[hybrid DFT (HSE06)] Sr5Ge2P6 in Pbam, (100) surface, ending in half a plane of Sr over P, from the bulk band edges: ionization potential = 2.88 eV
[r²SCAN+rVV10] WSe₂ (0001) surface in P6₃mc, Se-terminated, with W, Se and Se beneath, from the bulk band edges: ionization potential = 5.14 eV; vs observed: WSe2 (P63/mmc): ionisation energy = 5.3 eV ((0001) face, photoemission)
[DFT (r2SCAN)] Rb₂PaF₇ (201̄) surface in C2/c, terminated by half a plane of F, with half a plane of F and F beneath, from the bulk band edges: ionization potential = 9.13 eV
[hybrid DFT (HSE06)] Y₂As₄O₉ (010) surface in P1̄, YO-terminated, with AsO beneath, from the bulk band edges: ionization potential = 6.42 eV
[hybrid DFT (HSE06)] Ag2Al2TeS3 in C2, (001) surface, ending in Ag over Te, from the bulk band edges: ionization potential = 6.20 eV
[hybrid DFT (HSE06)] TaRhSn in F-43m, (331) surface, ending in half a plane of Ta over Rh, from the bulk band edges: ionization potential = 5.35 eV
[hybrid DFT (HSE06)] Ag₂ZnF₅ (100) surface in Cc, terminated by half a plane of F, with Ag beneath, from the bulk band edges: ionization potential = 7.93 eV
[hybrid DFT (HSE06)] NaBr·2H₂O (001) surface in P2₁/c, Na-terminated, with H beneath, from the bulk band edges: ionization potential = 7.74 eV
[r²SCAN+rVV10] NiGa₂S₄ (0001) surface in P3̄m1, S-terminated, with Ga beneath, from the bulk band edges: ionization potential = 4.84 eV
[r²SCAN+rVV10] Rb₂Pt₃S₄ (001) surface in Fmmm, Rb-terminated, with 2 S beneath, from the bulk band edges: ionization potential = 3.47 eV
[hybrid DFT (HSE06)] BaZnMo2O8 in P-3m1, (01-12) surface, ending in 2 O over O, from the bulk band edges: ionization potential = 8.78 eV
[r²SCAN+U] AgMo₃O₆(PO₄)₂ (101̄) surface in P2₁/m, terminated by Ag (out of AgMo), with 2 O, Mo, O, O, O, O, Mo (out of AgMo) and P beneath, from the bulk band edges: ionization potential = 6.44 eV
[hybrid DFT (HSE06)] BaCrF₅ (001) surface in P2₁2₁2₁, terminated by 2 F, with BaF beneath, from the bulk band edges: ionization potential = 7.24 eV
[hybrid DFT (HSE06)] LaY₃O₆ (001) surface in C2, YO₂-terminated, with YO beneath, from the bulk band edges: ionization potential = 5.62 eV
[DFT (r2SCAN)] CaLaFe₂O₆ (001) surface in Pmn2₁, terminated by 2 O, with O beneath, from the bulk band edges: ionization potential = 5.21 eV
[DFT (r2SCAN)] Ca₅P₈ (010) surface in C2/m, Ca-terminated, with Ca and 2 P beneath, from the bulk band edges: ionization potential = 3.63 eV